Q: What does DFT-HSE06 give for a neutral aluminum monovacancy (next to 1 P and 3 Sb) in rhombohedral InAl3P3Sb (R3m, no. 160) (supercell of 32 atoms) (remark: doubtful)?
A: The net magnetic moment of the simulation cell (spin only) is 0.500 μ_B and the largest single-site spin moment (m_max) is 0.168 μ_B.

Task: estimate the DFT-HSE06 result for tellurium on the iodine site in rhombohedral La2GeI2 (R-3m, no. 166) (x_Te = 12.5%) (remark: doubtful).
Answer: net magnetic moment of the simulation cell (spin only) 0.000 μ_B and largest single-site spin moment (m_max) 0.000 μ_B

Task: estimate the DD-r2SCANH result for arsenic on the tellurium site (site 1 of 3) in tetragonal MgCd5Te6 (P-4m2, no. 115) (substitution level 1/12) (remark: doubtful).
Answer: net magnetic moment of the simulation cell (spin only) 0.000 μ_B and largest single-site spin moment (m_max) 0.000 μ_B

Task: estimate the DFT-PBEsol result for mercury on the gold site in a sheet of SnAu2F8 (substitution level 1/6).
Answer: net magnetic moment of the simulation cell (spin only) 1 μ_B and largest single-site spin moment (m_max) 0.295 μ_B